DFT results

With GAM, we obtain for tetragonal ZrNbGa(100) (P4/nmm) (t_film = 9.6 Å) a computed E_gap of 0.00 eV.